* α-cristobalite SiO2(101) with 4.9 single silanols per nm², band of the rock of CH3 bonded to O (6 modes per cell) at the reacting site before the step O-Hf(OMe)3* + H2O → O-Hf(OH)(OMe)2* + MeOH (earlier: Hf(OMe)4 monomer binds at O-H and loses OMe as MeOH), 1.6 nm² cell: rev-vdW-DF2 (remark: not checked against measurements) IIR per cell (E ⊥ surface) 5.3 km/mol